Task: estimate the r2SCAN result for a (114) slab of Li$_2$Ti$_3$Pd$_2$CuIn$_3$ [I$\bar{4}$m2, #119].
Answer: surface energy per unit area 1.55 J m⁻²

Task: estimate the r2SCAN result for Gd2O3 [C2/m].
Answer: density 8.33 g/cm3, energy relative to the most stable decomposition products 26 meV atom⁻¹ and cohesive energy 7.01 eV atom⁻¹
Experimentally, Gd2O3 (Ia-3) has a density of 7630 kg/m³, or 7.63 g/cm³.

Task: estimate the r2SCAN result for Zn$_4$GeO$_6$ [P3, #143].
Answer: volume 13.1 Å³ per atom

Task: estimate the r2SCAN result for La$_2$RhSi$_3$ [P6/mmm, #191].
Answer: G 60 GPa and E-modulus 150 GPa

Task: estimate the HSE06 result for Cu$_2$ZnSiTe$_3$S [Cm, #8] (temperature: 300).
Answer: lattice thermal conductivity (LTC) along the highest-LTC direction, HSE06-BTE, 300 K 5.72 W/m-K, mean phonon thermal conductivity κ$_{ph}$ at 300 K for isotopically pure material (Boltzmann transport, HSE06) 5.38 W/m-K, relative contribution of four-phonon processes to the scattering of heat-carrying modes at 300 K, from the Boltzmann transport equation with HSE06 12.6 %, cutoff MFP giving half of the total lattice thermal conductivity at 300 K by the BTE with the HSE06 hybrid functional 109.7 nm, lattice thermal conductivity κ$_a$ at 300 K (Boltzmann transport, HSE06 hybrid functional) 5.24 W/m-K and lattice thermal conductivity along the b axis at 300 K from the Boltzmann transport equation with HSE06 5.72 W/m-K

Task: estimate the r2SCAN result for SiB$_8$O$_8$F$_{12}$ [P1, #1] (remark: without LO-TO splitting).
Answer: highest optical phonon frequency at Γ 1350 cm-1

Q: What does r²SCAN+rVV10 give for Sr$_3$DyO$_4$ [C2/m, #12]?
A: The G is 72 GPa and the E-modulus is 177 GPa.

Q: What does r2SCAN give for Sc2ZnGa3Al9Si [Pmmm]?
A: The density is 4.04 g/cm3, the energy relative to the most stable decomposition products is 58 meV atom⁻¹, the cohesive energy is 3.63 eV atom⁻¹ and the total density of states (TDOS) at E$_F$ is 0.37 per eV per atom.